According to r2SCAN meta-GGA, beryllium monoxide (BeO) [P6<sub>3</sub>mc, no. 186] (wurtzite structure, in tension along [2-1-10], other stresses relaxed) (remark: past the first instability in r2SCAN) has a shortest Be–O bond length at peak stress among bonds present in the unstrained crystal of 1.6 angstrom and a longest Be-O distance at maximum stress among pairs that are neighbours in the undeformed lattice of 1.90 angstrom.